Simulation summary

Formula, Symmetry, Method, Result
IrTiCrO6, "P42nm, No. 102", r2SCAN+U shifted to the HSE06 gap, "n_⊥c (λ = 589 nm) 2.42; n (E ∥ c, λ = 589 nm) 2.72"
Bi2SiO5, "Pnma, No. 62", DFT (r2SCAN), E_form -1.88 eV atom⁻¹
Rh2PdNa2Se6, "C2/m, No. 12", DFT (r2SCAN), mean Bader basin volume V_Bader of Na 10.0 Å^3; mean Bader basin volume V_Bader of Pd 15.7 Å^3; mean Bader basin volume V_Bader of Rh 15.6 Å^3; mean Bader basin volume V_Bader of Se 29.5 Å^3
Pt9NiCr2, "P4/mmm, No. 123", DFT (r2SCAN), N_3d(E_F) of Cr in states/(eV·Cr atom) 1.24; N_3d(E_F) of Ni in states/(eV·Ni atom) 1.87; N_5d(E_F) of Pt in states/(eV·Pt atom) 1.07
K2CsOCl, "P4/mmm, No. 123", r2SCAN+rVV10 shifted to the HSE06 gap, "n_⊥c (λ = 589 nm) 1.69; n (E ∥ c, λ = 589 nm) 1.70"
C8H9N3, P21/c, r2SCAN+rVV10, hole mass along an axis tilted 32° from [101] 9.5 m_e; hole mass along an axis tilted 20° from [10−1] 11 m_e; hole eff. mass (b direction) 17 m_e
RhHgLiF6, "P-31c, No. 163", DFT (r2SCAN), valence-band separation E_v1 − E_v2 0.00 eV
NiScB4, "I4/mmm, No. 139", DFT (r2SCAN), average Sc Bader charge 1.77 e; average Ni Bader charge -0.13 e; average B Bader charge -0.41 e
C22H26CdN4O6, "C2, No. 5", r2SCAN+rVV10, elastic constant C11 22.0 GPa; elastic constant C12 13.8 GPa; elastic constant C13 8.4 GPa; elastic constant C22 33.0 GPa; elastic constant C23 12.3 GPa; elastic constant C33 17.2 GPa
Nb3Sr2KO9, "P-3m1, No. 164", DFT (r2SCAN), g(E_F) 0.21 per eV per atom
Mo3TlCs2F12, "C2/m, No. 12", r2SCAN+U, absolute difference between majority- and minority-spin VBM energies 0.26 eV; opposite-spin CBM relative to the overall CBM 0.19 eV
CsMgBr3, P63/mmc, hybrid DFT (HSE06), computed smallest valence-to-conduction band separation at the same k-point 5.47 eV; computed band-gap energy (incl. SOC) 5.45 eV